When the cyclo[CH2CH2CH2CH2CH2CH2CHCH] surface species on rhodium (100) is calculated with optB88-vdW//rev-vdW-DF2 (remark: the same calculation in rev-vdW-DF2 missed its lab check on binding energies), the ΔG_ads (harmonic approximation, 200 °C, 10 Pa) is -0.52 eV, the ΔG_ads (harmonic approximation, 300 °C, 10 Pa) is -0.24 eV and the ΔG_ads (harmonic approximation, 400 °C, 10 Pa) is 0.04 eV. When Al on Hf's site next to Al on Hf's site in monoclinic HfO2 (P21/c) (net spin 1 μB at charge -1 and 0 μB at charge -2, in a metastable form at charge -1) is calculated with HISS (remark: one charge is never the lowest (negative U); such values missed their lab check), the reorganisation energy λ for q = -1, starting at the q = -2 equilibrium geometry is 1.29 eV, the electron–phonon coupling strength (Huang–Rhys factor) in charge state -1, from the geometry of charge state -2 is 36, the ħω_eff, charge state q = -1, along the -1/-2 configuration coordinate is 31 meV, the reorganisation energy λ for q = -2, starting at the q = -1 equilibrium geometry is 1.49 eV, the electron–phonon coupling strength (Huang–Rhys factor) in charge state -2, from the geometry of charge state -1 is 39 and the ħω_eff, charge state q = -2, along the -1/-2 configuration coordinate is 34 meV. When a Ge vacancy near the interface of SiO2 on Si0.5Ge0.5(001) strained to Si (2.0 Å into the Si0.5Ge0.5 from interface 2, at a site bonded to 1 Ge + 3 Si) is calculated with r2SCAN (remark: one site in one model; a nearby site is lower; a lower state of another sort isn't counted; the defect moves or rebonds away from this site; includes a wider rearrangement of the stack; not converged with the cell's size; the same calculation in HSE06 missed its lab check), the effective U for charge state -1 is -0.10 eV. We ran r2SCAN on a Ga atom (bonded to 5 O; 3.45 Å from the defect) at interstitial H (charge +1; as a hydroxyl; nearest metals Ga at 2.4 Å, Ga at 2.5 Å, Zn at 2.5 Å, Ga at 2.6 Å and Ga at 3.4 Å) in amorphous Ga-Zn oxide (Ga:Zn = 2:1) (remark: such values missed their lab check; a learned potential made the glass; includes a lasting rearrangement of the glass) and found that its ⁷¹Ga QCC (C_Q) is 9.6 MHz and its asymmetry parameter of the nuclear quadrupole interaction is 0.29. When a N_i center in cubic La2O3 (Ia-3) (best-case growth conditions for incorporation, μ_N = -1.03 eV with the elemental standard state as zero) is calculated with r²SCAN with HSE06 band edges (remark: a lower state may be missing; not checked against measurements), the formation energy at the VBM for charge state +3 is -0.43 eV, the formation energy at the VBM for charge state +2 is 0.50 eV, the formation energy at the VBM for charge state +1 is 2.52 eV, the formation energy at the VBM for charge state 0 is 4.25 eV, the formation energy at the VBM for charge state -1 is 6.82 eV and the formation energy at the VBM for charge state -2 is 10.03 eV. We ran PBEsol at r²SCAN's lattice on the v_Si-S_O complex in alpha-quartz SiO2 (charge state 0, C1 symmetry) (remark: the defect's name may not fit its relaxed structure) and found that its average S–O bond length over 2 bonds to the defect S is 1.615 Å. When thermal ALD of Mo on Mo(110) using Mo(CO)6 and CH3CH2OH (doses: 10 Pa for 2 s then 100 Pa for 10 s, with 5 s purges) is calculated with a mean-field microkinetic model on optB88-vdW//rev-vdW-DF2 (worse than guessing on published processes) (remark: this model missed its lab check; the model has no sink for the precursor's carbon, so any that stays limits growth; saturation is unsure, as dense layers rebuild the surface; no growth of Mo, with solid C favoured; that may be false, as this functional puts deposition too far uphill), the net Mo GPC at 300 °C is 0.00 atoms/nm². We ran HSE06 on an O vacancy near the interface of amorphous Hf0.5Zr0.5O2 on amorphous SiO2 (1.2 Å into the amorphous Hf0.5Zr0.5O2 from interface 1) (remark: one site in one model; a metastable level; a nearby site is lower; a lower state of another sort isn't counted; a lower structure may be missing; this method missed its lab check) and found that its +2/+1 CTL referenced to the VBM of amorphous Hf0.5Zr0.5O2 is 4.11 eV. We ran RPBE//r²SCAN+rVV10 on the ligand transfer F* + Zn(C2H5)2 → C2H5* + ZnF(C2H5), which hands C2H5 to a top Al atom (originally bonded to 2 O and 2 F) on amorphous Al2O3 with 7.2 F per nm² (1.11 nm² cell) (remark: r2SCAN+rVV10 missed its lab check on barriers; one patch of a glass that a learned potential made; the surface is metastable, as it has a lower form) and found that its activation energy from the adsorbed state is 0.25 eV, its transition-state energy relative to the separated reactants is 0.64 eV and its reverse activation barrier relative to the adsorbed products is 0.22 eV. We ran r2SCAN on Mo3Al (Pm-3n) (Cr3Si-type phase, stretched in the [100] direction under uniaxial stress conditions) (remark: past the first instability in r2SCAN) and found that its volumetric strain at a tensile strain of 20% is 12.4 %, its volumetric strain at a tensile strain of 22.5% is 14.0 %, its volumetric strain at a tensile strain of 25% is 15.5 %, its volumetric strain at a tensile strain of 27.5% is 17.2 %, its volumetric strain at a tensile strain of 30% is 18.8 % and its volumetric strain at a tensile strain of 32.5% is 20.4 %. We ran rev-vdW-DF2//r²SCAN+rVV10 on the etch step (*O)(*Si)(*SiCl)SiCl + Cl(g) → Si-Cl-Si, with the radical bridging the two atoms whose bond has parted (Cl• breaking the Si-Si dimer bond; O inserted in one of its back bonds) on Si(100) 2×1 with both atoms of every dimer bearing one Cl (surface area of 1.18 nm² per cell) (remark: not checked against measurements; the product isn't quite the equation's; without the halogen atom's spin-orbit coupling) and found that its reaction energy from the separated reactants to the product, at the best site found is -1.89 eV. When an O atom (bonded to 3 Ga; 2.76 Å from the defect) at an O vacancy holding two H (charge 0; as two H on metals; the missing O was bonded to 3 Ga; nearest metals Ga at 1.8 Å, Ga at 1.9 Å, Ga at 2.0 Å, Ga at 2.8 Å and Ga at 3.2 Å) in amorphous Ga2O3 is calculated with r2SCAN (remark: not checked against measurements; a learned potential made the glass; with the core hole its sign may differ), the initial-state contribution to the O 1s binding energy shift from the average over O atoms in the defect-free film is -0.49 eV and the initial-state chemical shift of the O 1s XPS binding energy from the same atom's defect-free value is 0.00 eV. When an O atom (bonded to 2 Ga and 1 Zn; 2.43 Å from the defect) at an O vacancy holding two H (charge +2; as one H on metal and a hydroxyl; the missing O was bonded to 1 Ga and 3 Zn; nearest metals Ga at 1.7 Å, Zn at 2.1 Å, Zn at 2.3 Å, Zn at 2.9 Å and Ga at 3.4 Å) in amorphous oxide of Ga and Zn in the atomic ratio 1:2 is calculated with LAK on r²SCAN geometries (remark: such values missed their lab check; a learned potential made the glass), the ¹⁷O quadrupole coupling constant (C_Q) is 5.16 MHz. When a Hg_Si center in 4H-SiC (4H polytype, charge 0, spin 1, on the hexagonal site of Si, about Cs symmetry, nucleus: Si with 4 C at 1.85 to 1.89 Å, 1.85 Å from the atom with the most spin, mean of 4 alike) is calculated with r²SCAN on HSE06 geometries, the ∫(ρ↑ − ρ↓) dV over the atom's Voronoi cell is 0.004 electrons. We ran r2SCAN on a H_i center in Nb (Im-3m) (supercell size: 108 sites) and found that its QTAIM atomic charge q(H) is -0.68 e, its nearest H–Nb separation is 1.92 Å, its coordination number of H is 4, its relaxation volume ΔV_rel is 3.0 Å3, its minimum eigenvalue of the force-dipole tensor is 3.2 eV and its intermediate eigenvalue of the elastic dipole tensor is 3.2 eV. We ran harmonic transition-state theory on optB88-vdW//rev-vdW-DF2 on the reaction Al(CH2CHCH2)(CH3)* → Al(CH2CHCH2)* + CH3* on Al-terminated NiAl(100) (remark: the same calculation in rev-vdW-DF2 missed its lab check on barriers) and found that its log10(kf/s⁻¹) at 200 °C is 7.1, its log10(kf/s⁻¹) at 300 °C is 8.0, its log10(kf/s⁻¹) at 400 °C is 8.6 and its log10 of the reverse rate constant in s⁻¹ at 300 °C, per site at unit coverages is 4.8. When the band of the Mo-N stretch of N bonded to Mo and Si (mixed with the Si-N stretch of N bonded to Mo and Si; twist of NH2 bonded to two Si; one mode per cell) at the reacting site before the step N-MoCl4* + NH3 → N-MoCl3(NH2)* + HCl (earlier: MoCl5 binds at N-H and loses Cl as HCl; one surface proton had also moved) on β-Si3N4(0001) functionalized with NH2 at 6.0/nm² and NH at 6.0/nm² (in-plane cell area of 1.5 nm²) is calculated with r²SCAN+rVV10, the mean bond length ⟨r⟩ of the stretching bonds is 1.722 Å, the Cartesian interatomic force constant along the bond is 40.8 eV/Å² and the fraction of the band's vibrational character from the assigned motion is 42 %. When vacant O site near the boundary between non-crystalline ZrO2 and non-crystalline Al2O3 (0.1 Å from interface 1 in a-Al2O3, coordinated by 2 Al and 1 Zr) is calculated with TASK (remark: one site in one model; shallow levels aren't counted; includes a wider rearrangement of the stack; a lower structure may be missing), the thermodynamically stable charge state with EF at the valence band maximum of amorphous ZrO2 is 2 e and the stable charge state at the CBM of amorphous ZrO2 is -1 e. When the reaction Si2H6* → 2 SiH3* on Si-terminated tetragonal WSi2(112) precovered with 14.5 Si per nm² (in-plane cell area 1.24 nm²) is calculated with rev-vdW-DF2 (remark: the layer rearranges into a lower form than its reference; the search may have missed a lower arrangement of the layer), the Si–Si separation in the transition state of the bond undergoing scission is 2.52 Å, the modulus of the imaginary harmonic frequency of the transition structure on a rigid slab is 154 cm⁻¹, the net Bader charge of the adsorbate at the transition state is 0.04 e and the ΔZPE‡ (forward) is -0.01 eV. When CO* → C* + O* on CO-precovered Ir(211) (9.1 CO/nm²) (in-plane cell area 1.09 nm²) is calculated with RPBE//rev-vdW-DF2 (remark: not checked against measurements), the surface reaction energy ΔE, each adsorbate in its own cell is 2.01 eV. When breakdown of Ru(CH2CHCHCH2)(CO)3 already adsorbed on ruthenium (0001) into Ru(CH2CHCHCH2)(CO)2* and CO* is calculated with harmonic transition-state theory on RPBE//rev-vdW-DF2 (remark: a ligand is bound by another atom than usual), the log10(kf/s⁻¹) at 200 °C is 7.0, the log10(kf/s⁻¹) at 300 °C is 8.3 and the log10(kf/s⁻¹) at 400 °C is 9.1. We ran r²SCAN+rVV10 on a shorted capacitor of wurtzite Al0.67Sc0.33N (0001) between Ti-ended TiN(111) electrodes (8 cation planes thick, ordered alloy with zigzag chains of the rarer cation, rock-salt TiN strained to fit the film, abrupt single-domain model, polarized from bottom to top, with one N vacancy in the layer of cation plane 6 from the bottom, one per 55 Å², neutral cell, planes counted from the interface that the polarization points away from) (remark: not checked against measurements; the electrode is strained by up to 5.6%) and found that its LDOS at EF (cation plane 7) is 0.0042 per eV per cation and its LDOS at EF (cation plane 8) is 0.015 per eV per cation. When a B atom (bonded to 3 F, and to As of the surface) of intact adsorbed BF3 on bare GaAs(110) (coverage 0.74 per nm²) is calculated with r²SCAN+rVV10, the shortest B-F bond distance is 1.34 Å, the d_max(B–F) is 1.38 Å, the B(adsorbate)-As(surface) bond distance is 2.32 Å and the z − z(top heavy atom of the adsorbate-free surface) is 1.3 Å. When the P_In-P_In complex in zinc-blende InP (charge 0, C1 symmetry, local vibrational mode: the 9th highest of 15 found about its light atoms, mostly of atoms other than the defect's P and P, in a phonon gap) is calculated with r2SCAN (remark: further local modes may be missing), the proportion of the vibrational mode's kinetic energy localised on one phosphorus atom 2.19 Å from the defect's phosphorus is 0.57, the proportion of the vibrational mode's kinetic energy localised on one phosphorus atom 2.29 Å from the defect's phosphorus is 0.09, the squared amplitude of the normalized mass-weighted eigenvector on an In atom close to the defect is 0.07, the proportion of the vibrational mode's kinetic energy localised on one phosphorus atom 2.22 Å from the defect's phosphorus is 0.06 and the share of the mode's kinetic energy on the defect's P with the shorter distance to its nearest P is 0.04.